{"formula": "α-cristobalite SiO2(101) with 4.9 single silanols per nm²", "case": "C atom (in CH4InO; bonded to 3 H and In) of the adsorbed product of the step O-InMe2* + H2O → O-InMe(OH)* + CH4 (earlier: InMe3 binds at O-H and loses Me as CH4), coverage 0.61 per nm²", "xc": "r²SCAN+rVV10", "remark": "the product may have lower forms", "length of the C–H bond [Å]": 1.09, "length of the C–In bond [Å]": 2.13, "height relative to the topmost heavy atom of the surface before adsorption [Å]": 2.5}
{"formula": "bare (001) surface of monoclinic HfO2", "case": "C atom (bonded to H and 2 C; one of 5 alike) of intact adsorbed aniline, at a coverage of 0.95/nm²", "xc": "r²SCAN+rVV10", "remark": "the surface is metastable, as it has a lower form", "length of the C–H bond [Å]": 1.08, "length of the C–C bond [Å]": 1.39, "height relative to the topmost heavy atom of the surface before adsorption [Å]": 3.1}